DFT results

FeCo4Mn (P6/mmm), uniaxial strain ε = -2.4% along [0001]; DFT (PBEsol) (remark: doubtful); atomic volume: 10.4 Å³/atom
Al4NAs2Sb (I-42m), at 0.5 GPa; PET-OMAD-S+D3(BJ) (machine-learned potential); atomic volume: 19.3 Å³/atom
CsRb2Au3 (P4/mmm); rSCAN (remark: doubtful); effective mass of electrons: 0.26 m0
KYPo2 (P6_3/mmc); vdW-DF-C09 (remark: without LO-TO splitting); top zone-centre optical mode: 177 1/cm